Zr-Pt compound Zr₉Pt₁₁ in I4/m, (101) face, terminated by half a plane of Pt over Pt and Zr by r2SCAN => specific surface energy 1.68 J m-2
CaYCuTeSe2 in Cmcm, Cr on Cu's site by r2SCAN+rVV10 with HSE06 band edges (remark: further charges may be stable) => charge-state transition level (+1/0) referenced to the VBM 0.33 eV, charge-state transition level (+1/0) under the CBM 1.14 eV
manganese uranium nitride MnU₂N₃ in Immm, (011) face, terminated by half a plane of Mn over N by r2SCAN => directionally averaged tensile surface stress -0.3 N/m
hafnium cobalt silicide Hf₂Co₃Si₄ in Pbcn, (110) face, terminated by Hf over Si by r2SCAN => Δz of surface Hf (positive away from the slab center) -0.16 Å
ordered Hg₀.₅Zn₀.₅S in Cm, (010) face, terminated by HgZnS₂ over HgZnS₂, from the bulk band edges by r2SCAN => conduction band minimum below the vacuum level 5.02 eV
MgCdS2 in P-4m2, (001) surface, ending in half a plane of Cd over S and Mg, from the bulk band edges by r2SCAN => ionization potential 6.05 eV
calcium copper sulfide CaCu₂S₂ in P-3m1 by r2SCAN => first-neighbor distance r(Cu–S) 2.37 Å, first-neighbor distance r(Ca–S) 2.81 Å
carbon, interstitial Ar diffusion, diamond-cubic, net charge 0 by CCSD(T) embedded in RPA+ (remark: At the highest saddle the closed shell isn't the lowest electronic state; r2SCAN's value in the smaller cell, where this and the later corrections are taken, differs from the larger cell's by 0.23 eV) => migration energy Em for 3D transport 2.74 eV